With AM05, we obtain for a substitutional Bi impurity at the Ti site (Bi_Ti) in Ruddlesden–Popper Sr3Ti2O7 (I4/mmm) (1 in 8) (remark: doubtful) a cell spin magnetic moment of 0.004 μ_B and a maximum local spin moment of 0.001 μ_B.